First-principles data

| Compound | Case | Method | Remark | ε(+2/+1) − E_VBM, ZnO [eV] |
|---|---|---|---|---|
| V_O defect in the vicinity of the interface between a-Al2O3 and the (11-20) surface of ZnO | 2.3 Å into the amorphous Al2O3 from interface 2, at a site bonded to 3 Al | r2SCAN | one site in one model; a nearby site is lower; a lower state of another sort isn't counted; not converged with the cell's size; a lower structure may be missing; the same calculation in HSE06 missed its lab check | 0.84 |